{"compound": "MgBe2S3", "space_group": "Cc", "method": "PET-OMAD-S (machine-learned potential)", "shear modulus (VRH average) [GPa]": 39.36, "modulus of elasticity (Hill average) [GPa]": 101.0, "VRH Poisson's ratio": 0.283, "polycrystalline longitudinal sound velocity [km s⁻¹]": 7.510, "transverse elastic wave velocity in the polycrystal [km s⁻¹]": 4.128, "Debye temperature derived from elastic moduli [K]": 537.1}
{"compound": "Al2Ni3Ca", "space_group": "No. 191", "method": "vdW-DF3-opt1", "shear modulus (VRH average) [GPa]": 69.56, "modulus of elasticity (Hill average) [GPa]": 173.9, "C11 [GPa]": 190.3, "C12 [GPa]": 58.67, "C13 [GPa]": 78.58, "C33 [GPa]": 243.8}
{"compound": "Sr2SCl2", "space_group": "P-3m1", "method": "PET-OMAD-S+D3(BJ) (machine-learned potential)", "shear modulus (VRH average) [GPa]": 15.94, "modulus of elasticity (Hill average) [GPa]": 41.99, "C11 [GPa]": 68.37, "C12 [GPa]": 35.95, "C13 [GPa]": 35.61, "C33 [GPa]": 34.00}
{"compound": "Ba3SiSe5", "space_group": "No. 140", "method": "MACE-MPA-0 (machine-learned potential)", "shear modulus (VRH average) [GPa]": 16.00, "modulus of elasticity (Hill average) [GPa]": 41.64, "C11 [GPa]": 47.79, "C12 [GPa]": 21.98, "C13 [GPa]": 30.88, "C33 [GPa]": 55.84}
{"compound": "In2Ga3Sb5", "space_group": "R3m", "method": "PET-MAD-S 1.6 (machine-learned potential)", "shear modulus (VRH average) [GPa]": 24.36, "modulus of elasticity (Hill average) [GPa]": 61.80, "C11 [GPa]": 79.76, "C12 [GPa]": 27.22, "C13 [GPa]": 23.94, "C33 [GPa]": 90.74}
{"compound": "PbKCsF6", "space_group": "No. 149", "method": "SevenNet-l3i5 (machine-learned potential)", "shear modulus (VRH average) [GPa]": 6.15, "modulus of elasticity (Hill average) [GPa]": 16.19, "C11 [GPa]": 28.32, "C12 [GPa]": 18.09, "C13 [GPa]": 9.50, "C33 [GPa]": 14.32}
{"compound": "Cd3Ga3As3SeS2", "space_group": "Cm", "method": "SevenNet-0 (machine-learned potential)", "shear modulus (VRH average) [GPa]": 16.77, "modulus of elasticity (Hill average) [GPa]": 45.20, "VRH Poisson's ratio": 0.347, "polycrystalline longitudinal sound velocity [km s⁻¹]": 3.797, "transverse elastic wave velocity in the polycrystal [km s⁻¹]": 1.835, "Debye temperature derived from elastic moduli [K]": 208.9}
{"compound": "Zr2TiSe3S3", "space_group": "No. 1", "method": "rVV10", "shear modulus (VRH average) [GPa]": 23.15, "modulus of elasticity (Hill average) [GPa]": 57.56, "VRH Poisson's ratio": 0.243}
{"compound": "Na4SiCN4", "space_group": "No. 12", "method": "PBEsol", "shear modulus (VRH average) [GPa]": 18.70, "modulus of elasticity (Hill average) [GPa]": 48.70, "VRH Poisson's ratio": 0.302, "polycrystalline longitudinal sound velocity [km s⁻¹]": 5.478, "transverse elastic wave velocity in the polycrystal [km s⁻¹]": 2.917}
{"compound": "Sr4GeSI2", "space_group": "No. 10", "method": "PET-OMat-S (machine-learned potential)", "shear modulus (VRH average) [GPa]": 13.80, "modulus of elasticity (Hill average) [GPa]": 34.63, "VRH Poisson's ratio": 0.254, "polycrystalline longitudinal sound velocity [km s⁻¹]": 3.210, "transverse elastic wave velocity in the polycrystal [km s⁻¹]": 1.842, "Debye temperature derived from elastic moduli [K]": 184.2}
{"compound": "Ta2Ti3Mn", "space_group": "R-3m", "method": "MACE-MPA-0 (machine-learned potential)", "shear modulus (VRH average) [GPa]": 60.76, "modulus of elasticity (Hill average) [GPa]": 162.7, "C11 [GPa]": 245.4, "C12 [GPa]": 95.56, "C13 [GPa]": 138.8, "C33 [GPa]": 299.4}
{"compound": "Al5In2P3Sb4", "space_group": "No. 160", "method": "PBEsol", "shear modulus (VRH average) [GPa]": 28.81, "modulus of elasticity (Hill average) [GPa]": 74.26, "C11 [GPa]": 100.3, "C12 [GPa]": 39.96, "C13 [GPa]": 32.81, "C33 [GPa]": 115.9}
{"compound": "Zr4Ta4AgAu3", "space_group": "I4mm", "method": "PET-OMAD-S (machine-learned potential)", "shear modulus (VRH average) [GPa]": 51.25, "modulus of elasticity (Hill average) [GPa]": 137.4, "ω_max(Γ) of the simulation cell [1/cm]": 197.4, "ΔH_mix relative to ZrTaAg (P4/nmm) and ZrTaAu (P4/nmm) [meV/atom]": -4.079, "VRH Poisson's ratio": 0.341, "polycrystalline longitudinal sound velocity [km s⁻¹]": 4.000}
{"compound": "ordered Cd0.5Hg0.5S0.25Se0.75", "space_group": "No. 156", "method": "PBEsol", "shear modulus (VRH average) [GPa]": 14.43, "modulus of elasticity (Hill average) [GPa]": 39.71, "C11 [GPa]": 73.65, "C12 [GPa]": 46.49, "C13 [GPa]": 38.61, "C33 [GPa]": 84.69}
{"compound": "OsTi2", "space_group": "No. 164", "method": "SevenNet-l3i5 (machine-learned potential)", "shear modulus (VRH average) [GPa]": 45.80, "modulus of elasticity (Hill average) [GPa]": 127.3, "C11 [GPa]": 253.0, "C12 [GPa]": 164.9, "C13 [GPa]": 159.6, "C33 [GPa]": 258.1}
{"compound": "Cu4NiCa", "space_group": "No. 187", "method": "SevenNet-0 (machine-learned potential)", "shear modulus (VRH average) [GPa]": 40.13, "modulus of elasticity (Hill average) [GPa]": 106.5, "C11 [GPa]": 140.7, "C12 [GPa]": 71.04, "C13 [GPa]": 77.45, "C33 [GPa]": 204.6}
{"compound": "ordered SnS0.8Te0.2", "space_group": "No. 166", "method": "PET-OMat-S (machine-learned potential)", "shear modulus (VRH average) [GPa]": 23.55, "modulus of elasticity (Hill average) [GPa]": 61.43, "C11 [GPa]": 83.54, "C12 [GPa]": 32.16, "C13 [GPa]": 43.37, "C33 [GPa]": 66.25}
{"compound": "ScSeF", "space_group": "P4/nmm", "method": "PET-MAD-S 1.6 (machine-learned potential)", "shear modulus (VRH average) [GPa]": 44.77, "modulus of elasticity (Hill average) [GPa]": 117.5, "C11 [GPa]": 158.0, "C12 [GPa]": 99.40, "C13 [GPa]": 70.39, "C33 [GPa]": 149.2}
{"compound": "Al2V", "space_group": "No. 65", "method": "PET-OMat-S (machine-learned potential)", "shear modulus (VRH average) [GPa]": 69.68, "modulus of elasticity (Hill average) [GPa]": 175.3, "VRH Poisson's ratio": 0.258, "polycrystalline longitudinal sound velocity [km s⁻¹]": 7.327, "transverse elastic wave velocity in the polycrystal [km s⁻¹]": 4.187, "Debye temperature derived from elastic moduli [K]": 566.6}
{"compound": "ZnC4H4S4", "space_group": "No. 5", "method": "PBEsol", "shear modulus (VRH average) [GPa]": 9.37, "modulus of elasticity (Hill average) [GPa]": 24.09, "VRH Poisson's ratio": 0.286, "polycrystalline longitudinal sound velocity [km s⁻¹]": 4.027, "transverse elastic wave velocity in the polycrystal [km s⁻¹]": 2.205}
{"compound": "ordered InAs0.5P0.25Sb0.25", "space_group": "No. 82", "method": "PET-OMAD-S+D3(BJ) (machine-learned potential)", "shear modulus (VRH average) [GPa]": 24.54, "modulus of elasticity (Hill average) [GPa]": 64.34, "C11 [GPa]": 77.45, "C12 [GPa]": 46.98, "C13 [GPa]": 46.09, "C33 [GPa]": 77.04}
{"compound": "Ba2ZnTeO6", "space_group": "Fm-3m", "method": "PBEsol", "shear modulus (VRH average) [GPa]": 62.15, "modulus of elasticity (Hill average) [GPa]": 161.1, "C11 [GPa]": 181.6, "C12 [GPa]": 106.8, "C44 [GPa]": 87.34}
{"compound": "PtSe", "space_group": "No. 131", "method": "r²SCAN", "shear modulus (VRH average) [GPa]": 25.17, "modulus of elasticity (Hill average) [GPa]": 70.54, "C11 [GPa]": 172.6, "C12 [GPa]": 49.39, "C13 [GPa]": 107.7}
{"compound": "AlInO3", "space_group": "No. 194", "method": "LDA", "shear modulus (VRH average) [GPa]": 96.18, "modulus of elasticity (Hill average) [GPa]": 250.8, "C11 [GPa]": 321.1, "C12 [GPa]": 167.8, "C13 [GPa]": 149.3}
{"compound": "Br4I3Cl", "space_group": "No. 44", "method": "rVV10", "shear modulus (VRH average) [GPa]": 6.35, "modulus of elasticity (Hill average) [GPa]": 16.60, "ω_max(Γ) of the simulation cell [1/cm]": 198.7, "ΔH_mix relative to BrCl (Cmcm) and BrI (Cmcm) [meV/atom]": -9.766, "VRH Poisson's ratio": 0.307}
{"compound": "Na6S2Se", "space_group": "No. 139", "method": "PBEsol+U", "shear modulus (VRH average) [GPa]": 17.27, "modulus of elasticity (Hill average) [GPa]": 42.97, "C11 [GPa]": 50.59, "C12 [GPa]": 17.22, "C13 [GPa]": 15.88}
{"compound": "Sc6Co3IrSn2", "space_group": "I4mm", "method": "SevenNet-0 (machine-learned potential)", "shear modulus (VRH average) [GPa]": 31.69, "modulus of elasticity (Hill average) [GPa]": 86.44, "ω_max(Γ) of the simulation cell [1/cm]": 237.0, "ΔH_mix relative to Sc3Ir2Sn (P4/mmm) and Sc3Co2Sn (P4/mmm) [meV/atom]": -4.382, "VRH Poisson's ratio": 0.364, "polycrystalline longitudinal sound velocity [km s⁻¹]": 4.720}
{"compound": "ordered Sr0.5Ca0.5IrFeSi2", "space_group": "No. 21", "method": "PET-OMat-S (machine-learned potential)", "shear modulus (VRH average) [GPa]": 71.43, "modulus of elasticity (Hill average) [GPa]": 172.9, "VRH Poisson's ratio": 0.211, "polycrystalline longitudinal sound velocity [km s⁻¹]": 5.187, "transverse elastic wave velocity in the polycrystal [km s⁻¹]": 3.140, "Debye temperature derived from elastic moduli [K]": 402.9}
{"compound": "Sn2Pt2La", "space_group": "No. 139", "method": "MACE-MPA-0 (machine-learned potential)", "shear modulus (VRH average) [GPa]": 14.98, "modulus of elasticity (Hill average) [GPa]": 42.55, "C11 [GPa]": 117.4, "C12 [GPa]": 56.93, "C13 [GPa]": 90.20, "C33 [GPa]": 106.0}
{"compound": "CdAuNiSr", "space_group": "No. 160", "method": "MACE-MPA-0 (machine-learned potential)", "shear modulus (VRH average) [GPa]": 19.47, "modulus of elasticity (Hill average) [GPa]": 51.32, "C11 [GPa]": 89.61, "C12 [GPa]": 47.40, "C13 [GPa]": 24.12, "C33 [GPa]": 65.11}
{"compound": "ordered PbSe0.25S0.5Te0.25", "space_group": "No. 65", "method": "PBEsol", "shear modulus (VRH average) [GPa]": 29.50, "modulus of elasticity (Hill average) [GPa]": 74.77, "ω_max(Γ) of the simulation cell [1/cm]": 191.7, "VRH Poisson's ratio": 0.267, "polycrystalline longitudinal sound velocity [km s⁻¹]": 3.397, "transverse elastic wave velocity in the polycrystal [km s⁻¹]": 1.915}
{"compound": "Zn2Au2MgSr", "space_group": "No. 164", "method": "PET-OMat-S (machine-learned potential)", "shear modulus (VRH average) [GPa]": 23.12, "modulus of elasticity (Hill average) [GPa]": 60.88, "C11 [GPa]": 110.9, "C12 [GPa]": 58.44, "C13 [GPa]": 32.92, "C33 [GPa]": 61.87}